optPBE-vdW predicts that Li substituting for Zn in Sc4Zn [I4/mmm] (1 in 5) has a substitutional energy of 1.0 eV.